Simulation summary

| crystal | space group | functional | result |
|---|---|---|---|
| calcium silver silicide (Ca3AgSi3) | C2/m | r2SCAN meta-GGA | unscreened plasma energy of free electrons 2.56 eV; least unscreened plasma energy over polarisations 1.25 eV; lowest plasmon 13.38 eV; sunlight absorbed by an opaque piece 58 %; daylight through a 10 nm film 30 %; width of hyperbolic range 0.15 eV |
| C10H4Cl2N2S | P-1 | HSE06 hybrid DFT | calculated least direct gap 2.18 eV; calculated band gap with spin-orbit coupling 2.18 eV |